First-principles data

| compound | symmetry | case | functional | remark | emission FWHM at 0 K for hole capture in charge state -1 [eV] |
|---|---|---|---|---|---|
| monoclinic HfO2 | P21/c | Br on O's site, on the O site with 3 Hf neighbours at a mean 2.08 Å, net spin 1 μB at charge 0 and 0 μB at charge -1 | HISS | the host also self-traps holes; such values missed their lab check | 0.47 |